Simulation summary

- 1.4 µm thick InP layer with a doping concentration of 2 × 10¹⁶ cm⁻³: PBE bands matched to HSE06, with golden-rule ionisation and PBE phonon scattering in an energy-diffusion equation field at which the hole impact ionization coefficient reaches 10⁴ cm⁻¹ 0.392 MV/cm
- 1.1-micron-thick Ga2AsP with 1E15/cm³ doping: PBE bands matched to HSE06, with golden-rule ionisation and PBE phonon scattering in an energy-diffusion equation field at which the hole impact ionization coefficient reaches 10⁴ cm⁻¹ 0.420 MV/cm
- 1.55 µm of AlGaAs2, doped to 1e15 cm⁻³: PBE bands matched to HSE06, with golden-rule ionisation and PBE phonon scattering in an energy-diffusion equation field at which the hole impact ionization coefficient reaches 10⁴ cm⁻¹ 0.412 MV/cm